orthorhombic SrFeSbO₅ (space group Pbam); hybrid DFT (HSE06); calculated energy gap: 3.0 eV
InGa3O6 (space group Cm), neutral O vacancy; DFT (r2SCAN); change in total supercell magnetisation on introducing a vacancy: 0.00 μB
monoclinic BaP₂ (space group P2₁/c); DFT (r2SCAN); crystal density: 4.06 g/cm3; energy above the convex hull of competing phases: -5 meV atom⁻¹; cohesive energy per atom: 3.94 eV atom⁻¹
hexagonal Sc₅As₄Te (space group P6₃/mmc); r²SCAN+rVV10; magnetic moment per atom: 0.0 μB/atom